Calculated properties

At the an independent-particle absorption spectrum (r²SCAN, shifted to HSE06's gap) level, trigonal Sr<sub>6</sub>N<sub>3</sub>Cl<sub>2</sub>F (P-3m1) (gap: HSE06, wavelength: 589, thickness: 500) shows a theoretical height of the onset of absorption above the band gap of 0.18 eV, a refractive index at 589 nm of 2.16 and a birefringence at 589 nm of 0.003. According to the study of a defect (r²SCAN+rVV10, against HSE06's band edges), a C interstitial (C<sub>i</sub>) in monoclinic B<sub>2</sub>C<sub>18</sub>O<sub>4</sub>F<sub>12</sub> (P2<sub>1</sub>/c) has a defect's formation energy in mid-gap, under the growth that favours it of 2.90 eV and an interstitial's formation energy in mid-gap, from its element of 2.90 eV. At the r²SCAN+U level, tetragonal ScCuBa<sub>2</sub>O<sub>4</sub> (P4/mmm) (face: (0 0 1)) shows a mean surface energy of the equilibrium shape of 0.94 J/m², a share of the equilibrium shape on its main form of face of 46 %, a flatness of the equilibrium shape of 1, an elongation of the equilibrium shape of 1.19, a sphericity of the equilibrium shape of 0.948 and a formation energy of a 5 nm particle of -2.745 eV per atom. At the DFT-r2SCAN level, a (001)-oriented perovskite PbCaO<sub>3</sub> surface shows a surface energy of 1.15 J/m². At the DFT-r2SCAN level, tetragonal Zn<sub>4</sub>Pt<sub>2</sub>Th (I4/mmm) shows an energy of formation of -0.51 eV per atom. According to DFT-r2SCAN, a (301)-oriented tetragonal Pt<sub>8</sub>Co surface (I4/mmm) has a surface energy of 1.73 J/m². According to DFT-r2SCAN, tetragonal Ni<sub>4</sub>Co<sub>3</sub> (I4/mmm) has a largest atomic moment of 1.99 μB, a magnetisation of 1.31 T, a size of the spin polarisation at Fermi level of 68 % and a lead of parallel spins over the best other order of 43 meV per magnetic atom. According to RPBE, a (0001)-oriented trigonal Al<sub>4</sub>TiC<sub>4</sub> surface (P-3m1) has an adsorption energy of H by RPBE of -0.29 eV. According to DFT-r2SCAN, rhombohedral ordered MgTe<sub>0.25</sub>Se<sub>0.75</sub> (R3m) has a shear modulus of 17 GPa and a Young's modulus of 44 GPa. According to DFT-r2SCAN, orthorhombic Rh<sub>4</sub>Mo<sub>3</sub> (Immm) has an energy of formation of -0.17 eV per atom. At the RPBE level, a (116)-oriented tetragonal Ga<sub>2</sub>Hf surface (I4<sub>1</sub>/amd) (slab: large) shows an adsorption energy of N by RPBE of -1.20 eV. According to r²SCAN+rVV10, chalcopyrite AgGaSe2 (I-42d) has an elongation of the equilibrium shape of 1.15, a flatness of the equilibrium shape of 1, a share of the equilibrium shape on its main form of face of 38 %, a mean surface energy of the equilibrium shape of 0.49 J/m², a formation energy of a 5 nm particle of -0.418 eV per atom and a sphericity of the equilibrium shape of 0.928.